DFT results

compound & system & functional & remark & result \\
\hline
Sm-doped monoclinic Hf0.5Zr0.5O2 (P21/c) with Sm on 18.8% of cation sites and charge-compensating vacancies on 4.69% of O sites & stress-free, one quasi-random Hf13Zr13Sm6O61 cell & HSE06 & not checked against measurements; 4f levels left out & computed band gap (counting any defect levels) 5.3 eV \\
orthorhombic Pca2_1 Hf0.5Zr0.5O2 with Gd and Ti on 12.5% and 6.25% of the cation sites and compensating V_O on 3.12% of the O sites & stress-free, one quasi-random Hf13Zr13Gd4Ti2O62 cell & LDA & not checked against measurements; the polar phase is strongly distorted; 4f levels left out & computed band gap (counting any defect levels) 3.0 eV \\
layered hexagonal AlN with buckling suppressed by constraint & clamped to the wurtzite phase's (0001) plane at 0% biaxial strain & r²SCAN+rVV10 & the same calculation in HSE06 missed its lab check & computed band gap 4.3 eV \\
h-BN-like GaN with 8.33% B substitution on the cation sublattice, layers constrained to be planar & clamped to the wurtzite phase's (0001) plane at 0% biaxial strain, one quasi-random Ga44B4N48 cell & PBEsol & the same calculation in HSE06 missed its lab check & computed band gap (counting any defect levels) 2.2 eV \\
perovskite SrTiO3 with 1 Hf for Ti in 4 formula units & (001) film clamped to the lattice of LaNiO3, space group P4 & LDA & not checked against measurements; for one orientation of the dopants & computed band gap 2.2 eV \\
polar orthorhombic Hf0.5Zr0.5O2 (space group 29) with a cation-site Ce fraction of 12.5% & stress-free, one quasi-random Hf14Zr14Ce4O64 cell, uniform polarization reversal with oxygen crossing the cation planes, through Pbcm & HSE06 on r²SCAN+rVV10 geometries & - & computed band gap (at the transition state) 3.9 eV \\
P42/nmc-phase ZrO2 (tetragonal) & clamped to the polar phase's (001) plane at +1% biaxial strain, in its own lowest orientation & LDA & not checked against measurements & computed band gap 4.1 eV \\
polar orthorhombic (Pca21) HfO2 with Y on 6.25% of the cation sites, Si on 3.12% of the cation sites and compensating vacancies on 1.56% of the O sites & stress-free, one quasi-random Hf29Y2SiO63 cell, uniform polarization reversal through the tetragonal structure & HSE06 on r²SCAN+rVV10 geometries & - & computed band gap (at the transition state) 5.4 eV \\
the 180° domain wall on (10-10) in wurtzite BeO & the zigzag inversion boundary IDB*, at +4% biaxial strain across the polar axis & HSE06 on r²SCAN+rVV10 geometries & not checked against measurements; small changes of the gap are unreliable & computed band gap (of a single domain, on the supercell's k-mesh) 8.8 eV; computed band gap (with the walls, on the supercell's k-mesh) 8.7 eV; valence band edge relative to a single domain's 0.05 eV; conduction band edge relative to a single domain's -0.04 eV \\
polar Pca2₁ HfO2 containing Sr on 3.12% of cation sites together with compensating O-site vacancies on 1.56% of O sites & clamped to the polar phase's (001) plane at +3% biaxial strain, in its own lowest orientation, one quasi-random Hf31SrO63 cell & HSE06 on r²SCAN+rVV10 geometries & not checked against measurements & computed band gap (counting any defect levels) 5.3 eV \\
(Al, Ta) co-doped rutile TiO2 with 1 Al and 1 Ta on Ti sites in 8 formula units & lowest arrangement found, (101) film clamped to the lattice of SnO2, space group P1 & LDA & not checked against measurements; for one orientation of the dopants & computed band gap 2.1 eV \\
tetragonal (P42/nmc) Hf0.5Zr0.5O2 with Gd on 6.25% of the cation sites and compensating vacancies on 1.56% of the O sites & clamped to the polar phase's (001) plane at 0% biaxial strain, in its own lowest orientation, one quasi-random Hf15Zr15Gd2O63 cell & HSE06 on r²SCAN+rVV10 geometries & not checked against measurements; 4f levels left out & computed band gap (counting any defect levels) 5.7 eV \\
rs-GaN with 16.7 cation% Dy & stress-free, one quasi-random Ga40Dy8N48 cell & HSE06 on r²SCAN+rVV10 geometries & this method missed its lab check; 4f levels left out & computed band gap (counting any defect levels) 2.4 eV \\
wurtzite AlN with Ca on 8.33% of the cation sites and Hf on 8.33% of the cation sites & (0001) film at -3% biaxial strain, one quasi-random Al40Ca4Hf4N48 cell & HSE06 on r²SCAN+rVV10 geometries & this method missed its lab check & computed band gap (counting any defect levels) 3.6 eV \\
layered hexagonal (held flat) AlN with Ca on 16.7% of the cation sites and Zr on 16.7% of the cation sites & stress-free, one quasi-random Al32Ca8Zr8N48 cell & HSE06 on r²SCAN+rVV10 geometries & this method missed its lab check & computed band gap (counting any defect levels) 1.7 eV \\
rutile (100) TiO2/SiO2 SL & 7 and 1 cation planes in turn, stress-free, space group P2/m & HSE06 on r²SCAN+rVV10 geometries & not checked against measurements & computed band gap 3.3 eV \\